First-principles data

According to HSE06-D3(BJ)//r2SCAN+rVV10, the reaction Ta-O-H* + InMe3 → Ta-O-InMe2* + CH4 (next cycle's ligand exchange; following O-H* + TaCl5 → O-TaCl4* + HCl and then O-TaCl4* + H2O → O-TaCl3(OH)* + HCl and then O-TaCl3(OH)* + H2O → O-TaCl2(OH)2* + HCl and then O-TaCl2(OH)2* + H2O → O-TaCl(OH)3* + HCl and then O-TaCl(OH)3* + H2O → O-Ta(OH)4* + HCl; the grafted Ta is bonded to one O and one OH of the surface) on α-cristobalite SiO<sub>2</sub>(101) surface with 4.9 single silanol groups/nm² (1.63 nm² cell) (remark: r2SCAN+rVV10 missed its lab check on barriers) has an intrinsic activation energy (adsorbed state to transition state) of 0.33 eV, a transition-state energy relative to the separated reactants of -0.68 eV and a back-reaction barrier from the surface-bound products of 1.47 eV.